DFT results

Hg<sub>6</sub>ZnSeTe<sub>6</sub> in R3m, no. 160, +2% uniaxial strain along [0001] / PBEsol / mean strain normal to the load axis: -0.590 %
CuGa5Se8 in P-42m, -1.2% uniaxial strain along [110] / PBEsol / mean strain normal to the load axis: 0.272 %
ZrVN<sub>2</sub> in P4/mmm, no. 123, +2.25% uniaxial strain along [110] / PBEsol / mean strain normal to the load axis: -0.347 %
silicon carbide (SiC) in R-3m, no. 166, -1.6% uniaxial strain along [11-20] / PBE / mean strain normal to the load axis: 0.195 %
Ti<sub>2</sub>NbMoN<sub>4</sub> in P3m1, no. 156, +0.5% uniaxial strain along [1-100] / PBE / mean strain normal to the load axis: -0.134 %
KRu<sub>4</sub>O<sub>8</sub> in I4/m, no. 87, +0.5% uniaxial strain along [001] / PBE / mean strain normal to the load axis: -0.164 %
GaSb in I-4m2, -1.5% uniaxial strain along [110] / PBEsol / mean strain normal to the load axis: 0.312 %
Ga<sub>2</sub>TeSe in P-3m1, no. 164, +1.5% uniaxial strain along [1-100] / PBE+D3(BJ) / mean strain normal to the load axis: -0.337 %
AlGaZnO<sub>4</sub> in R3m, no. 160, +3% uniaxial strain along [11-20] / PBE / mean strain normal to the load axis: -1.119 %
covellite copper monosulfide in P6<sub>3</sub>/mmc, no. 194, +2.4% uniaxial strain along [0001] / PBE / mean strain normal to the load axis: -0.270 %
ScInN2 in P-6m2, +2.4% uniaxial strain along [0001] / PBEsol / mean strain normal to the load axis: -0.604 %
TiSnNbS6 in P3m1, -2% uniaxial strain along [11-20] / PBE+D3(BJ) / mean strain normal to the load axis: 0.417 %
TiCoNiSi<sub>6</sub> in P3m1, no. 156, +2% uniaxial strain along [11-20] / PBE / mean strain normal to the load axis: -0.627 %
manganese(II) sulfide (MnS) in R-3m, no. 166, +1.6% uniaxial strain along [0001] / PBE / mean strain normal to the load axis: -0.468 %
InGaP2 in P3m1, -2% uniaxial strain along [1-100] / PBE / mean strain normal to the load axis: 0.494 %
Pt<sub>4</sub>AgCuIn<sub>2</sub> in P4/mmm, no. 123, -3% uniaxial strain along [110] / LDA / mean strain normal to the load axis: 1.000 %
Ba<sub>2</sub>RuNbO<sub>6</sub> in P4/mmm, no. 123, +3% uniaxial strain along [110] / r2SCAN / mean strain normal to the load axis: -0.757 %
Al<sub>2</sub>NP in R3m, no. 160, -2% uniaxial strain along [1-100] / PBEsol / mean strain normal to the load axis: 0.561 %
Sr<sub>2</sub>ZrSnO<sub>6</sub> in I4/m, no. 87, +0.8% uniaxial strain along [001] / PBEsol / mean strain normal to the load axis: -0.228 %
Li<sub>5</sub>NCl<sub>2</sub> in R-3m, no. 166, -1.5% uniaxial strain along [1-100] / r2SCAN / mean strain normal to the load axis: 0.301 %
Zn<sub>2</sub>SbBr in P3m1, no. 156, +3% uniaxial strain along [1-100] / PBE+D3(BJ) / mean strain normal to the load axis: -0.971 %
Cs4Au6S5 in P31m, -0.5% uniaxial strain along [11-20] / PBEsol / mean strain normal to the load axis: 0.213 %
Mg<sub>2</sub>SSe in P4/mmm, no. 123, -0.75% uniaxial strain along [110] / PBEsol / mean strain normal to the load axis: 0.163 %
HfSSe in P3m1, no. 156, -4.5% uniaxial strain along [0001] / PBE+D3(BJ) / mean strain normal to the load axis: 0.399 %
Ba2ZrTiO6 in P4/mmm, +1% uniaxial strain along [110] / PBEsol / mean strain normal to the load axis: -0.228 %
K<sub>4</sub>CdP<sub>2</sub> in R-3m, no. 166, +1.6% uniaxial strain along [11-20] / r2SCAN / mean strain normal to the load axis: -0.351 %
TiVCN in P4/mmm, no. 123, +3% uniaxial strain along [001] / PBEsol / mean strain normal to the load axis: -0.471 %
ZrSe2 in P-3m1, -1% uniaxial strain along [1-100] / PBE+D3(BJ) / mean strain normal to the load axis: 0.158 %
KNaPbN<sub>2</sub> in P-4m2, no. 115, +0.75% uniaxial strain along [110] / PBE / mean strain normal to the load axis: -0.120 %
InGa<sub>3</sub>N<sub>4</sub> in P3m1, no. 156, -3% uniaxial strain along [0001] / PBEsol / mean strain normal to the load axis: 0.772 %
Cd<sub>5</sub>S<sub>2</sub>SeTe<sub>2</sub> in R3m, no. 160, -1.5% uniaxial strain along [0001] / r2SCAN / mean strain normal to the load axis: 0.462 %
Ru<sub>5</sub>Ir in R32, no. 155, -1% uniaxial strain along [11-20] / r2SCAN / mean strain normal to the load axis: 0.253 %